Compound, Case, Method, Remark, Eb = E_slab + E_atom − E_slab+atom [eV]
single Re adatom on bare C54-TiSi2(001), non-reacted adsorption configuration, RPBE, "the same calculation in r2SCAN+rVV10 missed its lab check; rests on an intact structure that is metastable against reacting with the surface; the thin slab distorts; the surface is metastable, as it has a lower form", 4.99
"In/TaC(100) (single adatom, bare surface)", non-reacted adsorption configuration, RPBE, the same calculation in r2SCAN+rVV10 missed its lab check, 1.70
"single Sn adatom, θ-TaN(0001) with full NH coverage in place of the next N", non-reacted adsorption configuration, RPBE, the same calculation in r2SCAN+rVV10 missed its lab check; an idealized termination, 1.82
single Ni adatom on β-Si3N4(10-10) with 4.5 NH2 and 4.5 NH per nm², non-reacted adsorption configuration, r2SCAN+rVV10, this method missed its lab check; may include a change of the surface itself; an atom lies within the surface, 1.61
single Mg atom adsorbed on W(110) precovered with a (2×1) half monolayer of O in threefold hollows, adsorbate–surface reactions permitted, RPBE, "the same calculation in r2SCAN+rVV10 missed its lab check; it reacts with the surface, and a lower structure may well be missing", 1.29
single Sn adatom on α-cristobalite SiO2(101) with 2.4 OSiMe3 and 2.4 OH per nm², non-reacted adsorption configuration, rev-vdW-DF2, the same calculation in r2SCAN+rVV10 missed its lab check; an atom lies within the surface; the program warned about an electronic state, 0.61
a single Nb adatom on Ti(0001), unreacted with the surface, r2SCAN+rVV10, this method missed its lab check; the slab's magnetism may be an artefact, 5.19
a single Sb adatom on bare RuAl(110), unreacted with the surface, RPBE, the same calculation in r2SCAN+rVV10 missed its lab check, 3.59